Computed values

2×1-reconstructed (100) face of silicon with each row consisting of identically oriented NH2–Si–Si–H dimers, band of the Mo-Cl stretch of Cl bonded to Mo (mixed with the wag of NH2 bonded to Si; 2 modes per cell) at the reacting site after the step N-H* + MoO2Cl2 → N-MoO2Cl* + HCl, 1.2 nm² per periodic cell by rev-vdW-DF2 (remark: the product may have lower forms) => mean harmonic wavenumber weighted by IR intensity 406 cm-1